Computed values

Q: What does r²SCAN give for a silicon-for-germanium substitution in Ni4La2GeP3 in No. 115 (1 out of 4)?
A: The substitution energy is -0.31 eV.

Task: estimate the HSE result for a chromium-for-aluminum substitution (6-fold site) in theta-Al2O3 (1 out of 12).
Answer: substitution energy 2.01 eV

Q: What does DFT-LDA give for a phosphorus-for-nitrogen substitution in SnSc3N2 in No. 194 (1 out of 12) (remark: doubtful: it includes the strain energy of another functional's geometry)?
A: The substitution energy is 2.95 eV.

Q: What does SOGGA give for a selenium-for-carbon substitution (next to 6 Cr) in GaCrTaC in No. 164 (1 out of 8) (remark: doubtful: it includes the strain energy of another functional's geometry)?
A: The substitution energy is 2.08 eV.

Q: What does r²SCAN+SOC give for an aluminum-for-titanium substitution in A15 IrTi3 (1 out of 24)?
A: The substitution energy is -0.40 eV.

Task: estimate the HSE result for Na substituting for Zr in ZrIrPt2 in P4/mmm (1 in 8).
Answer: substitution energy 4.42 eV

Task: estimate the HSE result for a titanium-for-hafnium substitution (16-fold site) in Cr3Hf in No. 12 (1 out of 9).
Answer: substitution energy -0.09 eV

Q: What does optB86b-vdW give for a copper-for-palladium substitution in PdTeI in No. 131 (1 out of 8) (remark: doubtful: it includes the strain energy of another functional's geometry)?
A: The substitution energy is 0.81 eV.

Task: estimate the r²SCAN result for Mg substituting for Zn in Ca2Zn3Al in P63/mmc (1 in 18).
Answer: substitution energy 0.42 eV

Q: What does PET-MAD-S 1.6 (machine-learned potential) give for a zinc-for-indium substitution in ordered In0.5Al0.5P in No. 122 (1 out of 8)?
A: The substitution energy is 0.29 eV.

Task: estimate the HSE result for V substituting for Mo (next to 6 Ge and 4 Si) in WMo2Ge3Si3 in Cm (1 in 6).
Answer: substitution energy 0.16 eV

Q: What does HSE give for a lead-for-platinum substitution (11-fold site) in Pt2Ge in No. 157 (1 out of 18)?
A: The substitution energy is 1.92 eV.